First-principles data

Calculations on AlB2PAs2 (100) [No. 44] (7.0 Å slab) with PBEsol yield an electron affinity (EA) of 4.9 eV.
With MACE-MPA-0 (machine-learned potential), we obtain for Ti6Pt7Al16 [Fm-3m] a ΔEf of -0.8 eV/atom.
Calculations on AuAgPdCr [No. 47] with HSE06 yield a bulk elastic modulus of 118 GPa.
With r2SCAN, we obtain for Al6PSb5 [No. 25] an electron band mass of 0.27 m_0.
Calculations on BaSrLaFeO6 [F-43m] with MACE-MPA-0 (machine-learned potential) (remark: not the ground state; doubtful: the cell and its end members may not have kept one structure) yield an energy of mixing ΔE_mix (reference states: Ba2LaFeO6 and Sr2LaFeO6, both in space group Fm-3m) of 2.074 meV atom⁻¹.
Calculations on the (001) surface of W2Cr [Cmcm] (10.9 Å film) with MS-PBEl yield an electronic DOS in a window of about ±0.2 eV centered on the Fermi energy of 0.752 states/eV per atom.
With optB88-vdW, we obtain for a neutral Pt vacancy (10-fold site) in Pt3Ni5GeSi3 [Pm] (24-atom cell, from the pure elements) (remark: doubtful: it includes the strain energy of another functional's geometry) a formation energy E_f of 0.6 eV.
With r2SCAN, we obtain for a film, in (110) orientation, of SnIrHf (≈9 Å thick, Ir → Ru substitution at the outermost Ir sites) an electronic DOS in a window of about ±0.2 eV centered on the Fermi energy of 0.792 states/eV per atom.